Simulation summary

With optB86b-vdW, we obtain for the La-Cu-Ga compound La2Cu2Ga (P4/mbm, tetragonal) a density of states within about 0.2 eV of the Fermi energy of 0.733 states/eV per atom.
Calculations on a slab model of the (001) surface of La-Ag-Al compound La3Ag2Al4 (ca. 8 Å thick, in the ordered crystal's own setting, outermost Al sites occupied by Mg) with HSE06 yield a density of states within about 0.2 eV of the Fermi energy of 0.665 states/eV per atom.
With r2SCAN, we obtain for the (100) surface of FeIr2 (C2/m) (9.3 Å film) (remark: not the ground state) a density of states within about 0.2 eV of the Fermi energy of 0.989 states/eV per atom, a spin polarisation in the vicinity of the Fermi level of -2.08 % and a highest spin moment of any atom of 3.205 Bohr magnetons.
With r²SCAN+SOC, we obtain for the (100) facet of Zr-Pt-Ga compound Zr2Pt2Ga (C2/c, monoclinic) (4.4 Å thick layer) a density of states within about 0.2 eV of the Fermi energy of 0.647 states/eV per atom.
With LDA, we obtain for the (010) facet of Ca-Au-In-Ga compound CaAuInGa (Cmc2_1, orthorhombic) (10.5 Å thick layer) a density of states within about 0.2 eV of the Fermi energy of 0.349 states/eV per atom.
Calculations on the (10-10) surface of HfOsAs (P-62m) (22.5 Å film) with optB88-vdW yield a density of states within about 0.2 eV of the Fermi energy of 0.540 states/eV per atom.
Calculations on the (110) surface of TiAuCuIn (F-43m) (9.0 Å film) with vdW-DF2 yield a density of states within about 0.2 eV of the Fermi energy of 0.650 states/eV per atom.
With r2SCAN, we obtain for a (11-20)-oriented Ti6NO2 surface (P-31m, trigonal) (10.2 Å thick layer) a density of states within about 0.2 eV of the Fermi energy of 0.982 states/eV per atom.
Calculations on the In-Al compound In5Al (Cmmm, orthorhombic) with r2SCAN (remark: doubtful) yield a density of states within about 0.2 eV of the Fermi energy of 0.344 states/eV per atom.
Calculations on the (110) surface of Zr5AgIn4 (P4/mmm) (8.8 Å film) with r2SCAN yield a density of states within about 0.2 eV of the Fermi energy of 1.040 states/eV per atom.
With PBEsol, we obtain for a slab model of the (001) surface of Nb-Ni compound NbNi3 (approximately 14 Å thick, with Ta on the outermost Nb sites) a density of states within about 0.2 eV of the Fermi energy of 0.629 states/eV per atom.
Calculations on a slab model of the (100) surface of Mn-Al compound MnAl3 (approximately 9 Å thick, with In on the outermost Al sites) with LDA (remark: doubtful) yield a density of states within about 0.2 eV of the Fermi energy of 0.542 states/eV per atom, a spin polarisation in the vicinity of the Fermi level of -13.89 % and a highest spin moment of any atom of 3.099 Bohr magnetons.
Calculations on the (100) facet of palladium tin germanide (Pd7SnGe2) (I4/mmm, tetragonal) (8.0 Å thick layer) with PBEsol yield a density of states within about 0.2 eV of the Fermi energy of 0.446 states/eV per atom.
Calculations on the (100) facet of Y-Rh-Sn compound Y2RhSn (P2_1/m, monoclinic) (17.4 Å thick layer) with r2SCAN yield a density of states within about 0.2 eV of the Fermi energy of 0.631 states/eV per atom.
Calculations on a (010)-oriented Sc4NS surface (C2/m, monoclinic) (6.7 Å thick layer) with BEEF-vdW yield a density of states within about 0.2 eV of the Fermi energy of 1.058 states/eV per atom.
Calculations on the (001) surface of SrRh2As2 (P21/c) (12.6 Å film) with PBEsol yield a density of states within about 0.2 eV of the Fermi energy of 0.381 states/eV per atom.
Calculations on the (010) facet of La-Ni-Zn compound LaNi2Zn5 (Immm, orthorhombic) (7.2 Å thick layer) with HSE06 yield a density of states within about 0.2 eV of the Fermi energy of 0.475 states/eV per atom.
Calculations on the (100) facet of Pt-Pd-Ni compound PtPd3Ni4 (I4/mmm, tetragonal) (5.7 Å thick layer) with r²SCAN+rVV10 yield a density of states within about 0.2 eV of the Fermi energy of 0.898 states/eV per atom, a spin polarisation in the vicinity of the Fermi level of -70.13 % and a highest spin moment of any atom of 1.218 Bohr magnetons.
With HISS, we obtain for a slab model of the (10-10) surface of La-Sc-Pd-Ga compound LaScPd2Ga2 (approximately 12 Å thick, with Zn on the outermost Ga sites) a density of states within about 0.2 eV of the Fermi energy of 0.474 states/eV per atom.
With vdW-DF-cx, we obtain for the Ca-Mg-Pd compound Ca2MgPd2 (Immm, orthorhombic) a density of states within about 0.2 eV of the Fermi energy of 0.415 states/eV per atom.
Calculations on the (11-20) facet of Sc-Pt-Al compound ScPt4Al3 (R-3m, rhombohedral) (10.7 Å thick layer) with HSE12s yield a density of states within about 0.2 eV of the Fermi energy of 0.300 states/eV per atom.
Calculations on the (100) facet of Ag-In compound Ag13In2 (P-1, triclinic) (9.9 Å thick layer) with PBEsol yield a density of states within about 0.2 eV of the Fermi energy of 0.282 states/eV per atom.
With r2SCAN, we obtain for the (110) facet of Hf-Rh-Pd-Sn compound HfRhPdSn (F-43m, cubic) (4.6 Å thick layer) a density of states within about 0.2 eV of the Fermi energy of 0.708 states/eV per atom.
Calculations on the (010) facet of Mg-Y-Ni compound Mg2YNi (Cmcm, orthorhombic) (9.9 Å thick layer) with LDA yield a density of states within about 0.2 eV of the Fermi energy of 0.658 states/eV per atom.